Simulation summary

intermetallic Pd7Hg [Fm-3m, cubic] by WC -> average volume per atom 15.3 Å³ per atom